{"formula": "β-Ga2O3", "sg": "C2/m", "case": "Be on Ga's site next to Hf on Ga's site, charge +1, spin 1/2, on the Ga site with 4 O at a mean 1.84 Å and the Ga site with 6 O at a mean 2.00 Å, about C1 symmetry, nucleus: Ga with 4 O at 1.83 to 1.88 Å, 3.35 Å from the atom with the most spin", "xc": "DD-PBE0 on HSE06 geometries", "⁶⁹Ga quadrupole coupling constant [MHz]": 21.9, "N↑ − N↓ in the atom's Voronoi cell [electrons]": 0.000}
{"formula": "wurtzite GaN", "sg": "P63mc", "case": "B on Ga's site next to Zn on Ga's site, charge 0, spin 1/2, about C1 symmetry, nucleus: Ga with 4 N at 1.92 to 1.94 Å, 1.93 Å from the atom with the most spin", "xc": "r²SCAN on HSE06 geometries", "⁶⁹Ga quadrupole coupling constant [MHz]": 10.2, "N↑ − N↓ in the atom's Voronoi cell [electrons]": -0.006}